Crystal, Symmetry, System, Method, Result
Hg2MgTe3, "Cc, #9", -, G0W0 from r²SCAN (with r²SCAN's spin-orbit coupling added), "theoretical Eg^dir (G0W0+SOC) 0.96 eV; theoretical direct QP gap minus fundamental QP gap (G_0W_0, SOC included) 0.00 eV"
V2PdO6, "C2/c, #15", neutral vacancy on the O sublattice (v_O), r²SCAN+U, ΔM_tot per vacancy 0.00 Bohr magnetons